DFT results

Q: What does r²SCAN give for MgTiIr2 (Fm-3m)?
A: The calculated minimum direct band gap is 0.18 eV.

Q: What does HSE06 give for tetragonal Ga2TeS2 (I41md, #109)?
A: The calculated minimum direct band gap is 3.14 eV.

Task: estimate the r2SCAN+rVV10 result for rhombohedral strontium tin sulfide SrSn3S4 (R3m, #160).
Answer: calculated minimum direct band gap 1.05 eV

Task: estimate the HSE06 result for monoclinic sodium bismuth indium oxide Na4BiInO6 (C2, #5).
Answer: calculated minimum direct band gap 3.19 eV, ρ_calc 5.59 g/cm3 and signed distance to the hull of all other phases (positive above) -21 meV atom⁻¹